{"formula": "Au4 Ge1 In3", "sg": "Pmm2, orthorhombic", "xc": "r2SCAN", "Au-5d N(E_F) per eV per Au atom": 0.071, "In-5s N(E_F) per eV per In atom": 0.10, "In-5p N(E_F) per eV per In atom": 0.28, "Ge-4s N(E_F) per eV per Ge atom": 0.066, "Ge-4p N(E_F) per eV per Ge atom": 0.47}